A niobium atom occupying a hafnium lattice site adjacent to a fluorine atom occupying an oxygen lattice site in monoclinic HfO<sub>2</sub> in P2<sub>1</sub>/c, no. 14 (charge 0, spin 1, on the O site with 3 Hf at a mean 2.08 Å, about C1 symmetry, nucleus: Hf with 7 O at 2.05 to 2.26 Å, 3.35 Å from the atom with the most spin) was studied in r2SCAN on HSE06 geometries, where its local spin population from Voronoi analysis equals 0.009 electrons.